{"compound": "magnesium at the Σ5 (210)[001] symmetric tilt grain boundary in fcc copper", "system": "one solute atom per 0.86 nm²", "method": "DFT-PBEsol", "remark": "only its sign in r2SCAN was checked against measurements", "Rice-Wang embrittlement energy per solute atom, signed negative for embrittlers and positive for cohesion enhancers, solute at its lowest-energy site on either fracture surface [eV]": -0.41}
{"compound": "Ag solute at the bcc Mo Σ5 (001) twist grain boundary", "system": "one solute atom per 0.99 nm²", "method": "DFT-PBEsol", "remark": "only its sign in r2SCAN was checked against measurements", "Rice-Wang embrittlement energy per solute atom, signed negative for embrittlers and positive for cohesion enhancers, solute not redistributed after cleavage [eV]": -1.63}